DFT results

3C-SiC, vanadium replacing Si, 1E20 defects/cc, defect charge +1, free-carrier scattering off
functional: HSE06 (partly with r2SCAN force constants) + T-matrix and Boltzmann transport
remark: the same calculation in r2SCAN missed its lab check on dopants that give free carriers; the defect's scattering is probably a little low; may not be converged in the phonon mesh; from a small supercell, whose images affect the defect strongly
κ_L (300 K, defect IFC perturbation only): 392 W m⁻¹ K⁻¹

corundum (Al2O3), Si replacing Al, charge state -1, free-carrier scattering neglected, defect concentration 1 × 10²⁰ cm⁻³, directionally averaged
functional: r2SCAN + T-matrix and Boltzmann transport
remark: this method missed its lab check on dopants that give free carriers; the defect's scattering is probably a little low
LTC at 300 K with a 20 nm boundary MFP: 10.4 W m⁻¹ K⁻¹
LTC at 300 K with a 100 nm boundary MFP: 16.1 W m⁻¹ K⁻¹
LTC at 300 K with a 1000 nm boundary MFP: 23.4 W m⁻¹ K⁻¹